1. cubic Sc2MgIn in #225: PBEsol, quasi-harmonic to first order orientationally averaged linear TEC α at T = 300 K (GGA-PBEsol) 13.6 10⁻⁶/K, PBEsol mean coefficient of linear thermal expansion (CLTE) between 300 and 1000 K 14.4 10⁻⁶/K, mode-averaged Grüneisen parameter at 300 K calculated with the PBEsol functional 1.43, αV BT (300 K, PBEsol) 2.62 MPa/K
2. orthorhombic SrLaNi4P4 in #65: PBEsol, quasi-harmonic to first order orientationally averaged linear TEC α at T = 300 K (GGA-PBEsol) 16.4 10⁻⁶/K, PBEsol mean coefficient of linear thermal expansion (CLTE) between 300 and 1000 K 17.4 10⁻⁶/K, mode-averaged Grüneisen parameter at 300 K calculated with the PBEsol functional 2.11, αV BT (300 K, PBEsol) 5.40 MPa/K
3. scheelite-type CaWO4: PBEsol, quasi-harmonic to first order orientationally averaged linear TEC α at T = 300 K (GGA-PBEsol) 13.0 10⁻⁶/K, PBEsol mean coefficient of linear thermal expansion (CLTE) between 300 and 1000 K 14.3 10⁻⁶/K, mode-averaged Grüneisen parameter at 300 K calculated with the PBEsol functional 1.25, αV BT (300 K, PBEsol) 3.05 MPa/K [measured: linear thermal expansion coefficient = 14.1 10⁻⁶/K (scheelite, polycrystal, 298 to 1123 K, dilatometry), Grüneisen parameter = 1.248 (tetragonal, 293 K, Hill average of measured adiabatic single-crystal elastic constants)]
4. D022 NbAl3: PBEsol, quasi-harmonic to first order orientationally averaged linear TEC α at T = 300 K (GGA-PBEsol) 9.0 10⁻⁶/K, PBEsol mean coefficient of linear thermal expansion (CLTE) between 300 and 1000 K 9.9 10⁻⁶/K, mode-averaged Grüneisen parameter at 300 K calculated with the PBEsol functional 1.52
5. NaCdSb in F-43m: PBEsol, quasi-harmonic to first order orientationally averaged linear TEC α at T = 300 K (GGA-PBEsol) 20.8 10⁻⁶/K, mode-averaged Grüneisen parameter at 300 K calculated with the PBEsol functional 1.51
6. tetragonal CsLiBrCl in #129: PBEsol, quasi-harmonic to first order orientationally averaged linear TEC α at T = 300 K (GGA-PBEsol) 55.5 10⁻⁶/K, mode-averaged Grüneisen parameter at 300 K calculated with the PBEsol functional 2.00, αV BT (300 K, PBEsol) 2.67 MPa/K
7. beta-MoB in #63: PBEsol, quasi-harmonic to first order orientationally averaged linear TEC α at T = 300 K (GGA-PBEsol) 5.5 10⁻⁶/K, PBEsol mean coefficient of linear thermal expansion (CLTE) between 300 and 1000 K 6.7 10⁻⁶/K, mode-averaged Grüneisen parameter at 300 K calculated with the PBEsol functional 1.72
8. TiRh9 in P4/m: PBEsol, quasi-harmonic to first order orientationally averaged linear TEC α at T = 300 K (GGA-PBEsol) 8.3 10⁻⁶/K, PBEsol mean coefficient of linear thermal expansion (CLTE) between 300 and 1000 K 8.9 10⁻⁶/K, mode-averaged Grüneisen parameter at 300 K calculated with the PBEsol functional 2.31, αV BT (300 K, PBEsol) 6.80 MPa/K
9. cubic Ac4Pb3 in #220: PBEsol, quasi-harmonic to first order orientationally averaged linear TEC α at T = 300 K (GGA-PBEsol) 11.9 10⁻⁶/K, PBEsol mean coefficient of linear thermal expansion (CLTE) between 300 and 1000 K 11.7 10⁻⁶/K, mode-averaged Grüneisen parameter at 300 K calculated with the PBEsol functional 1.34, αV BT (300 K, PBEsol) 1.49 MPa/K
10. B2 HoCd: PBEsol, quasi-harmonic to first order orientationally averaged linear TEC α at T = 300 K (GGA-PBEsol) 11.5 10⁻⁶/K, PBEsol mean coefficient of linear thermal expansion (CLTE) between 300 and 1000 K 11.5 10⁻⁶/K, mode-averaged Grüneisen parameter at 300 K calculated with the PBEsol functional 1.31
11. NaZr2TiN4 in Cmmm: PBEsol, quasi-harmonic to first order orientationally averaged linear TEC α at T = 300 K (GGA-PBEsol) 9.3 10⁻⁶/K, PBEsol mean coefficient of linear thermal expansion (CLTE) between 300 and 1000 K 10.7 10⁻⁶/K, mode-averaged Grüneisen parameter at 300 K calculated with the PBEsol functional 2.12, αV BT (300 K, PBEsol) 6.08 MPa/K
12. trigonal Li2AgCl3 in #164: PBEsol, quasi-harmonic to first order orientationally averaged linear TEC α at T = 300 K (GGA-PBEsol) 41.8 10⁻⁶/K, mode-averaged Grüneisen parameter at 300 K calculated with the PBEsol functional 2.08, αV BT (300 K, PBEsol) 4.55 MPa/K
13. hexagonal NbB2 in #194: PBEsol, quasi-harmonic to first order orientationally averaged linear TEC α at T = 300 K (GGA-PBEsol) 6.0 10⁻⁶/K, PBEsol mean coefficient of linear thermal expansion (CLTE) between 300 and 1000 K 7.7 10⁻⁶/K, mode-averaged Grüneisen parameter at 300 K calculated with the PBEsol functional 1.41 [measured: NbB2 (P6/mmm): linear thermal expansion coefficient = 8 10⁻⁶/K]
14. Heusler LiPd2Ga in Fm-3m: PBEsol, quasi-harmonic to first order orientationally averaged linear TEC α at T = 300 K (GGA-PBEsol) 14.7 10⁻⁶/K, PBEsol mean coefficient of linear thermal expansion (CLTE) between 300 and 1000 K 15.7 10⁻⁶/K, mode-averaged Grüneisen parameter at 300 K calculated with the PBEsol functional 2.07, αV BT (300 K, PBEsol) 5.88 MPa/K
15. rhombohedral Zr3B4C in #166: PBEsol, quasi-harmonic to first order orientationally averaged linear TEC α at T = 300 K (GGA-PBEsol) 4.9 10⁻⁶/K, PBEsol mean coefficient of linear thermal expansion (CLTE) between 300 and 1000 K 6.5 10⁻⁶/K, mode-averaged Grüneisen parameter at 300 K calculated with the PBEsol functional 1.38, αV BT (300 K, PBEsol) 3.52 MPa/K
16. hexagonal Li2Ti3CuBi3 in #193: PBEsol, quasi-harmonic to first order orientationally averaged linear TEC α at T = 300 K (GGA-PBEsol) 16.3 10⁻⁶/K, PBEsol mean coefficient of linear thermal expansion (CLTE) between 300 and 1000 K 17.2 10⁻⁶/K, mode-averaged Grüneisen parameter at 300 K calculated with the PBEsol functional 1.72, αV BT (300 K, PBEsol) 3.60 MPa/K